DFT results

r2SCAN ΔSCF on r2SCAN+rVV10 geometries predicts that a surface Hf atom (bonded to 4 O, and to O of the adsorbate; 0.8 Å below the adsorbate-free surface's top heavy atom) beside intact adsorbed acetic acid on bare monoclinic HfO2(001) (coverage 0.95 per nm²) (remark: its lab check passed, but had no case like this; the surface is metastable, as it has a lower form; its calibration, in a metal, may not carry over; at best metastable, as a reacted form is lower; a bond of the surface opens; less sure for a transition metal in a compound) has a core-level Hf 4f7/2 binding energy (from the vacuum level of the adsorbate-free surface, calibrated to one measured line) of 21.94 eV.